Simulation summary

crystal & space group & case & method & remark & isotropic part of the ¹³⁹La hyperfine tensor [MHz] & axial component T of the ¹³⁹La A-tensor (A∥ = a_iso + 2T) [MHz] \\
\hline
hexagonal La2O3 & #164 & pair made of a Si atom occupying a La lattice site and a N atom occupying an O lattice site, charge +3, spin 1/2, on the O site with 4 La at a mean 2.39 Å, about C1 symmetry, nucleus: La with 7 O at 2.30 to 2.86 Å, 3.63 Å from the atom with the most spin & DFT-HSE06 & the isotropic part lacks core polarization & 8.10 & 3.36 \\